{"formula": "NaLiNH", "sg": "Pnma", "xc": "r²SCAN + spin-orbit coupling", "valence-band spin-splitting energy [meV]": 0.00, "VB spin-splitting coefficient α [eV Å]": 0.00, "conduction-band spin splitting [meV]": 0.00, "spin-splitting coefficient α for conduction electrons [eV Å]": 0.00}
{"formula": "Dy-Pd-In compound DyPdIn", "sg": "P-62m", "xc": "r2SCAN meta-GGA", "average Dy Bader charge [e]": 1.57, "average Pd Bader charge [e]": -1.36, "average In Bader charge [e]": -0.21}